DFT results

1. Cu (copper) [No. 225], cleavage fracture on a (100) plane decorated with Al_Cu substitutional defects, aluminum sheet concentration 3.92/nm², equivalent to 1 in every 4 primitive planar cells, neutral supercell, to be split at an interlayer distance of 1.79 Å, Al in the still intact crystal: r2SCAN meta-GGA (remark: estimated from the stress that remains) expansion normal to the sheet 0.08 Å